Co2Pt2Ni5 (001) surface (C2/m, no. 12), 10.8 Å film; HISS; workfunction: 4.5 eV